Computed values

AgFePdPt (space group P4mm, No. 99) by DFT-r2SCAN -> magnetization 0.77 T, spin polarization at E$_F$ -50 %
CCrMgSc$_2$ (space group P4/mmm, No. 123) by DFT-r2SCAN -> magnetization 0.29 T, spin polarization at E$_F$ -36 %
Na2U3Po6 (space group C2/m) by r2SCAN+rVV10 -> magnetization 0.23 T, spin polarization at E$_F$ 100 %
MnNiTe$_4$ (space group P2/m, No. 10) by r2SCAN+rVV10 -> magnetization 0.27 T, spin polarization at E$_F$ 47 %
Ag$_5$O$_{32}$V$_{12}$ (space group Cm, No. 8) by r2SCAN+U -> magnetization 0.019 T, spin polarization at E$_F$ 100 %
Fe2PdPt (space group P4/mmm) by DFT-r2SCAN -> magnetization 1.50 T, spin polarization at E$_F$ -63 %
LaO$_{20}$Zr$_9$ (space group P1, No. 1) by DFT-r2SCAN -> magnetization 0.033 T
CuZn2MnS4 (space group I-42m) by DFT-r2SCAN -> magnetization 0.30 T, spin polarization at E$_F$ 100 %
Ag$_2$Br$_6$Rh (space group P$\bar{3}$1m, No. 162) by r2SCAN+rVV10 -> magnetization 0.043 T, spin polarization at E$_F$ -43 %
La8IrPd2 (space group C2/m) by DFT-r2SCAN -> magnetization 0.044 T, spin polarization at E$_F$ 7 %
Cu4BrCl5 (space group Pmmn) by r2SCAN+U -> magnetization 0.11 T
CoNi3Ir2 (space group Fddd) by DFT-r2SCAN -> magnetization 0.86 T, spin polarization at E$_F$ -27 %
IrLa$_6$Te$_2$ (space group P$\bar{6}$2m, No. 189) by r2SCAN+rVV10 -> magnetization 0.019 T, spin polarization at E$_F$ -10 %
CaCl$_6$GaNp (space group P$\bar{3}$1c, No. 163) by r2SCAN+rVV10 -> magnetization 0.17 T
Co$_3$Fe$_5$ (space group I4/mmm, No. 139) by DFT-r2SCAN -> magnetization 2.44 T, spin polarization at E$_F$ 8 %
At$_2$Eu$_2$Se (space group R$\bar{3}$m, No. 166) by r2SCAN+rVV10 -> magnetization 0.86 T
MnZn2Al (space group P4/mmm) by DFT-r2SCAN -> magnetization 0.63 T, spin polarization at E$_F$ -22 %
Co$_4$Mg$_9$Sc$_{11}$ (space group Cmmm, No. 65) by DFT-r2SCAN -> magnetization 0.003 T, spin polarization at E$_F$ 13 %
Co$_2$Fe$_2$Ni$_3$ (space group C2/m, No. 12) by DFT-r2SCAN -> magnetization 1.73 T, spin polarization at E$_F$ -68 %
Ca5Cu (space group Pmma) by DFT-r2SCAN -> magnetization 0.040 T, spin polarization at E$_F$ 15 %
Ce$_3$Rb$_2$S$_6$ (space group C2/m, No. 12) by r2SCAN+rVV10 -> magnetization 0.067 T, spin polarization at E$_F$ 100 %
Cr$_3$MnZr$_2$ (space group C2/m, No. 12) by DFT-r2SCAN -> magnetization 0.002 T, spin polarization at E$_F$ 0.0 %
BaNpO$_6$V (space group P312, No. 149) by DFT-r2SCAN -> magnetization 0.16 T
B$_2$CrV$_2$ (space group P4/mbm, No. 127) by DFT-r2SCAN -> magnetization 0.034 T, spin polarization at E$_F$ -34 %
Fe$_{13}$Sn$_5$Th$_4$ (space group P4/mbm, No. 127) by DFT-r2SCAN -> magnetization 0.94 T, spin polarization at E$_F$ -26 %
Cu$_4$Ni$_{15}$V (space group P4/mmm, No. 123) by DFT-r2SCAN -> magnetization 0.35 T, spin polarization at E$_F$ -56 %
CoCuF$_6$Na$_2$ (space group P2$_1$/c, No. 14) by r2SCAN+U -> magnetization 0.20 T
AmCs$_2$F$_6$Na (space group Fm$\bar{3}$m, No. 225) by DFT-r2SCAN -> magnetization 0.36 T
CaMg30CrO32 (space group P4/mmm) by r2SCAN+U -> magnetization 0.077 T
Cs$_2$F$_8$NpRb (space group I$\bar{4}$m2, No. 119) by DFT-r2SCAN -> magnetization 0.092 T
F$_8$NpRbTl$_2$ (space group I$\bar{4}$m2, No. 119) by r2SCAN+U -> magnetization 0.10 T
Zr6FeSe2 (space group P-62m) by DFT-r2SCAN -> magnetization 0.080 T, spin polarization at E$_F$ 0.0 %